{"compound": "Ru(0001), with a full layer of H in fcc hollows versus amorphous SiO2 with 4.1 OH per nm²", "system": "initial uptake of MoCl5 with no inhibitor, under 10 Pa of precursor", "method": "transition-state theory on rev-vdW-DF2//r²SCAN+rVV10 (no better than guessing on published processes)", "remark": "this method missed its lab check on sticking probabilities; first steps on ideal surfaces, not a film's selectivity; one patch of a glass that a learned potential made; the limits are for a further step that takes 1 s or no time; the slab has a lower form; this approach missed its lab check on selectivity; uptake on SiO2 may be too low", "lower limit of log10 of the uptake rate on H-covered Ru over that on SiO2 (250 °C)": -9.4, "lower limit of log10 of the uptake rate on H-covered Ru over that on SiO2 (400 °C)": -10.0, "lower limit of log10 of the uptake rate on H-covered Ru over that on SiO2 (550 °C)": -10.4, "upper limit of log10 of the uptake rate on H-covered Ru over that on SiO2 (250 °C)": -2.0, "upper limit of log10 of the uptake rate on H-covered Ru over that on SiO2 (400 °C)": -1.7, "upper limit of log10 of the uptake rate on H-covered Ru over that on SiO2 (550 °C)": -1.5}